compound & space group & system & theory & specific surface energy [J/m²] \\
\hline
tetragonal Hf3Ge(1 2 0) surface & P42/n & - & DFT (r2SCAN) & 1.93 \\
rhombohedral Ca2NiRh3(10-11) surface & R-3m & spin-unpolarized & DFT (r2SCAN) & 1.51 \\
monoclinic Cd2Sn2As3P(1 0 1) surface & C2 & - & r²SCAN+rVV10 & 0.74 \\
orthorhombic CsTmSiS4(0 1 2) surface & P212121 & - & DFT (r2SCAN) & 0.27 \\
melilite-type Na2ZnV2O7(1 0 1) surface & - & - & DFT (r2SCAN) & 0.42 \\
Y2Al3Si & R-3m & (10-14) surface & DFT (r2SCAN) & 1.38 \\
Ca2Pd2Sb & C2/c & (010) surface & DFT (r2SCAN) & 0.86 \\
rhombohedral Li2CuAl2(01-18) surface & R-3m & - & DFT (r2SCAN) & 0.97 \\